First-principles data

Calculations on La2MnScS6 in P21/c with DFT-r2SCAN yield a bulk modulus B of 76 GPa.

Calculations on Li2PtH2 in Immm with DFT-r2SCAN yield a bulk modulus B of 50 GPa.

With DFT-r2SCAN, we obtain for CoTe in P63/mmc a bulk modulus B of 81 GPa.

Calculations on Li2CaSiS4 in I-42m with DFT-r2SCAN yield a bulk modulus B of 48 GPa.

With DFT-r2SCAN, we obtain for Cr4SnSe8 in R-3m a bulk modulus B of 42 GPa.

With DFT-r2SCAN, we obtain for Rh4ZnGa3 in R-3m a bulk modulus B of 211 GPa.

With DFT-r2SCAN, we obtain for Ni3PtGa3Al in R3 a bulk modulus B of 172 GPa.

Calculations on CrAsSe3 in Pnma with r2SCAN+rVV10 yield a bulk modulus B of 34 GPa.

Calculations on BaAsN in P-6m2 with r2SCAN+rVV10 yield a bulk modulus B of 41 GPa.

Calculations on CrPt6Al in P4/mmm with DFT-r2SCAN yield a bulk modulus B of 241 GPa.

With DFT-r2SCAN, we obtain for Ba2IrO3 in Immm a bulk modulus B of 109 GPa.

Calculations on Ba2As2O7 in P-1 with DFT-r2SCAN yield a bulk modulus B of 45 GPa.